DFT results

Within r2SCAN meta-GGA, La3V2N6 in I4/mmm (r2SCAN structure) is found to have a mean Fermi velocity of 4.34 ×10⁵ m/s.

CaNi12B6 in R-3m (r2SCAN structure) was studied in r2SCAN meta-GGA, where its mean Fermi velocity equals 3.13 ×10⁵ m/s.

Within LAK, ZrNiAl-type YPdAl (crystal structure from r2SCAN) is found to have a mean Fermi velocity of 5.07 ×10⁵ m/s.

Within LAK, ZrSn2 in Fddd, orthorhombic (r2SCAN-relaxed structure, a < b < c) is found to have a mean Fermi velocity of 8.34 ×10⁵ m/s.

LaPdSb2 in P4/nmm (r2SCAN structure) was studied in DFT (PBEsol) (remark: without dispersion, so weakly bound layers or chains may lie too far apart), where its mean Fermi velocity equals 4.91 ×10⁵ m/s.

Within r²SCAN + SOC, YPd2Ga in Pnma, orthorhombic (structure relaxed with r2SCAN, axes chosen so that a > b > c) is found to have a mean Fermi velocity of 4.20 ×10⁵ m/s.

Sr2GeN2 in Cmce (r2SCAN structure, axes a < b < c) was studied in DFT (PBEsol) (remark: its Fermi surface is small, so slight doping could change this greatly), where its mean Fermi velocity equals 3.06 ×10⁵ m/s.

ZrIn2 in I41/amd (r2SCAN structure) was studied in r2SCAN meta-GGA, where its mean Fermi velocity equals 6.08 ×10⁵ m/s.

ScZn2 in P63/mmc, hexagonal (crystal structure from r2SCAN) was studied in r2SCAN meta-GGA, where its mean Fermi velocity equals 3.17 ×10⁵ m/s.

Within DFT (PBEsol), Pd5TlP in P4/mmm, tetragonal (crystal structure from r2SCAN) is found to have a mean Fermi velocity of 6.81 ×10⁵ m/s.

PtAg3 in Pm-3m, cubic (crystal structure from r2SCAN) was studied in HSE06 hybrid DFT, where its mean Fermi velocity equals 12.7 ×10⁵ m/s.

beta-ZrSi in Cmcm, orthorhombic (r2SCAN-relaxed structure, c < a < b) was studied in LAK, where its mean Fermi velocity equals 6.46 ×10⁵ m/s.

Ir3Sn7 in Im-3m, cubic (crystal structure from r2SCAN) was studied in r2SCAN meta-GGA, where its mean Fermi velocity equals 3.80 ×10⁵ m/s.

Within r2SCAN meta-GGA, Sr2Bi3 in Pnna, orthorhombic (structure relaxed with r2SCAN, axes chosen so that a > b > c) (remark: without dispersion, so weakly bound layers or chains may lie too far apart) is found to have a mean Fermi velocity of 6.94 ×10⁵ m/s.

YNiAl4 in Cmcm, orthorhombic (after r2SCAN structural relaxation, unit cell with a < c < b) was studied in r²SCAN + SOC, where its mean Fermi velocity equals 6.45 ×10⁵ m/s.

Within DFT (PBEsol), Rb3Au7 in Cmmm (r2SCAN structure, axes a < c < b) is found to have a mean Fermi velocity of 7.89 ×10⁵ m/s.

Bi2Ge3Te6 in R3m (r2SCAN structure) was studied in r2SCAN meta-GGA (remark: without dispersion, so weakly bound layers or chains may lie too far apart; its Fermi surface is small, so slight doping could change this greatly; it has a gap, or nearly one, in some functional, so may be no metal), where its mean Fermi velocity equals 2.59 ×10⁵ m/s.

Within LAK, Ir2Si in Pnma (r2SCAN structure, axes b < a < c) is found to have a mean Fermi velocity of 3.77 ×10⁵ m/s.

Within DFT (PBEsol), hexagonal ReB2 in P63/mmc, hexagonal (crystal structure from r2SCAN) is found to have a mean Fermi velocity of 8.23 ×10⁵ m/s.

Within HSE06 hybrid DFT, CsK2 in P63/mmc, hexagonal (crystal structure from r2SCAN) is found to have a mean Fermi velocity of 6.12 ×10⁵ m/s.

La3Pt2 in R-3 (r2SCAN structure) was studied in r²SCAN + SOC, where its mean Fermi velocity equals 1.70 ×10⁵ m/s.

Within LAK, NiPdGe in P4/nmm, tetragonal (crystal structure from r2SCAN) is found to have a mean Fermi velocity of 6.49 ×10⁵ m/s.

Li3Ga2 in R-3m, rhombohedral (crystal structure from r2SCAN) was studied in LAK, where its mean Fermi velocity equals 10.7 ×10⁵ m/s.

CaAuSn in Imm2 (r2SCAN structure, axes a < b < c) was studied in LAK, where its mean Fermi velocity equals 6.33 ×10⁵ m/s.

Within DFT (PBEsol), Nb7B6C3 in Cmmm, orthorhombic (after r2SCAN structural relaxation, unit cell with a < c < b) is found to have a mean Fermi velocity of 4.92 ×10⁵ m/s.

1T-NiTe2 in P-3m1 (r2SCAN structure) was studied in HSE06 hybrid DFT (remark: without dispersion, so weakly bound layers or chains may lie too far apart), where its mean Fermi velocity equals 7.77 ×10⁵ m/s.

Y5Ge4 in Cmce (r2SCAN structure, axes b < c < a) was studied in DFT (PBEsol), where its mean Fermi velocity equals 3.30 ×10⁵ m/s.

NaSn2As2 in R-3m (r2SCAN structure) was studied in HSE06 hybrid DFT (remark: without dispersion, so weakly bound layers or chains may lie too far apart), where its mean Fermi velocity equals 5.70 ×10⁵ m/s.

Within DFT (PBEsol), ScPt2In in Fm-3m, cubic (crystal structure from r2SCAN) (remark: the lattice has imaginary phonons at 295 K in one or more functionals) is found to have a mean Fermi velocity of 7.63 ×10⁵ m/s.

Au3Zn in Cmce, orthorhombic (structure relaxed with r2SCAN, axes chosen so that a > b > c) was studied in LAK, where its mean Fermi velocity equals 10.1 ×10⁵ m/s.

Within HSE06 hybrid DFT, La2Zn17 in R-3m, rhombohedral (crystal structure from r2SCAN) is found to have a mean Fermi velocity of 8.15 ×10⁵ m/s.

Pt5InAs in P4/mmm (r2SCAN structure) was studied in r2SCAN meta-GGA, where its mean Fermi velocity equals 7.69 ×10⁵ m/s.